First-principles data

Crystal & Case & Functional & Remark & Largest Δd(C-F) on adsorption [Å] \\
\hline
hexafluoroacetylacetone (enol) adsorbed on bare rutile TiO2(110) & 0.87 intact molecules per nm² & r2SCAN+rVV10 & at best metastable, as a reacted form is lower in r2SCAN+rVV10 & 0.089 \\